Cd2Hg3S4Se (Imm2), on the lattice of Mg2Hg3S4Se | HSE06 hybrid DFT | calculated E_g 1.0 eV
aluminum monoxide (AlO) (Imm2, #44) | r2SCAN-L | hole eff. mass (directional harmonic avg.) 1.480 m₀
Ba2PbTe3 (P-3m1) | HSE06 hybrid DFT | cell parameter a 4.860 Å | lattice constant c 11.89 Å | ρ 5.903 g/cm^3 | avg. NN distance r_NN 3.410 Å | shortest center-to-vertex distance in the Te coordination polyhedron 3.331 Å | longest Te–neighbour distance in the first coordination sphere 3.492 Å
intermetallic MgSc3Pt2 (P4/mmm, #123) | PET-OMat-S (machine-learned potential) | elastic stiffness constant C44 48.97 GPa | Voigt-Reuss-Hill Poisson ratio ν_VRH 0.302 | longitudinal acoustic velocity (polycrystalline average) 4.172 km s⁻¹ | aggregate shear-wave velocity V_S 2.222 km s⁻¹ | Debye characteristic temperature from elastic data 274.6 K
intermetallic Pt2Sn3 (P6_3/mmc, #194) | DFT (PBEsol) | density of states N(E) averaged over approximately E_F ± 0.2 eV 0.335 states/eV per atom
ordered MoS0.25Se0.75Te (Cm, #8), at p = 4 GPa | DFT-LDA | calculated E_g (direct) 0.920 eV
In4CO4 (Cmc2_1, #36) | r2SCAN meta-GGA | electron effective mass 0.18 m₀
Zn3Al2S5Se (R3), +3% biaxial strain in the (0001) plane, other dimensions held | HSE06 hybrid DFT | strong-absorption onset (α = 10 μm⁻¹) 4.405 eV | reflectivity R(λ = 589 nm) 14.91 % | refractive index at a wavelength of 589 nm 2.258 | extinction coefficient at 589 nm 0.000 | refractive index at a wavelength of 193 nm 2.748 | extinction coefficient at 193 nm 1.565
Co3Ge2S2 (R-3m, #166), +6.75% shear deformation between [0001] and [1-100] | AM05 | net spin moment 0.0 μ_B/atom
Cs2MnF2Br4 (I4/mmm, #139) | HSE06 hybrid DFT | calculated E_g 0.9 eV
yttrium bismuth oxide YBiO3 (P-3m1, #164) | DFT (PBEsol) | atomic volume 14 Å3/atom
ordered Cd0.25Mg0.5Zn0.25S (P3m1, #156), P3m1 ordering, 10% unlike pairs | HSE06 hybrid DFT | ρ 3.248 g/cm^3 | avg. NN distance r_NN 2.428 Å | cell parameter a 4.003 Å | lattice constant c 26.13 Å
intermetallic Pb7Bi2 (P-31m, #162) | HLE17 | density of states N(E) averaged over approximately E_F ± 0.2 eV 0.622 states/eV per atom
Li6UO6 (R-3m), +1% biaxial strain in the (0001) plane | r2SCAN+D4 (remark: without LO-TO splitting) | highest Γ-point phonon frequency 716 1/cm
Cu2InBTe4 (I-4, #82) | DFT (PBEsol) | ΔE_f 0.0 eV atom⁻¹
La2S2HF (P-6m2, #187) | r2SCAN meta-GGA | elastic stiffness constant C13 46.69 GPa | elastic stiffness constant C33 122.6 GPa | elastic stiffness constant C44 50.12 GPa | Voigt-Reuss-Hill Poisson ratio ν_VRH 0.260 | longitudinal acoustic velocity (polycrystalline average) 5.418 km s⁻¹ | aggregate shear-wave velocity V_S 3.087 km s⁻¹
As3N5 (C2/c, #15) | PET-MAD-S 1.6 (machine-learned potential) | atomic volume 15 Å3/atom
V3Co (Pm-3n), +3% uniaxial strain along [110] | HSE06 hybrid DFT (remark: doubtful: the average over energy may be far from the value at the Fermi level itself, and can even change the other way) | density of states N(E) averaged over approximately E_F ± 0.2 eV 0.354 states/eV per atom
ordered BaMg0.75Zn0.25 (P4/mmm, #123) | DFT (PBEsol) | density of states N(E) averaged over approximately E_F ± 0.2 eV 0.828 states/eV per atom
cesium zinc phosphide CsZnP (P-6m2, #187), -1.6% axial strain in the [1-100] direction | vdW-DF2 | atomic volume 30 Å3/atom
Mg7S5Se2 (R-3m), -2.4% biaxial strain in the (0001) plane | HSEsol | calculated E_g (direct) 3.779 eV
intermetallic Ta3Bi4 (I4/mmm, #139) | MACE-MPA-0 (machine-learned potential) | atomic volume 27 Å3/atom
ordered NbS1.5Te0.5, two-dimensional crystal, uniaxial Δa/a_0 = +0.8%, with a the shortest lattice vector | mBEEF (remark: doubtful) | WF 6.1 eV
BaLaN (P4/nmm) | SCAN (remark: doubtful: it includes the strain energy of another functional's geometry) | ΔE_f -0.9 eV atom⁻¹